Within r2SCAN with semicore states, a Ga atom (bonded to 4 O at 1.81 to 1.86 Å) (the 2nd highest in coupling of 3 such) in reduced-density amorphous InGaZnO4 (ρ = 5.53 g cm⁻³) (melt-quench model no. 1, without defects) (remark: such values missed their lab check; a learned potential made the glass) is found to have a ⁷¹Ga quadrupolar coupling constant C_Q of 14.3 MHz.
A Ga atom (bonded to 5 O; to 4 O without the defect; 1.83 Å from the defect) at an O vacancy (charge +2; the missing O was bonded to 3 Ga; nearest metals Ga at 1.8 Å, Ga at 2.2 Å, Ga at 2.4 Å, Ga at 2.4 Å and Ga at 3.2 Å) in amorphous Ga2O3 was studied in HSE06 on r2SCAN geometries (remark: such values missed their lab check; a learned potential made the glass; includes a lasting rearrangement of the glass), where its ⁷¹Ga quadrupolar coupling constant C_Q equals -6.4 MHz.